Computed values

DD-PBE0 on HSE06 geometries gives Ga-site Hg (Hg_Ga) in GaP (charge 0, spin 1/2, about Cs symmetry, nucleus: P with 3 Ga at 2.32 to 2.35 Å and 1 Hg at 2.48 Å, 4.05 Å from the atom with the most spin, mean of 2 alike) (remark: probably depends on the cell's size; sensitive to the k-mesh; the isotropic part lacks core polarization) an A_iso(³¹P) of 7.88 MHz and a b(³¹P) (A∥ = a + 2b) of 20.2 MHz.
r²SCAN on HSE06 geometries gives the N-P pair (N_P–P_In) in InP (charge +1, spin 1/2, about C3v symmetry, nucleus: P with 4 In at 2.55 to 2.56 Å, 3.71 Å from the atom with the most spin, mean of 3 alike) (remark: this charge is never the stable one; the isotropic part lacks core polarization) an A_iso(³¹P) of 12.5 MHz and a b(³¹P) (A∥ = a + 2b) of 9.60 MHz.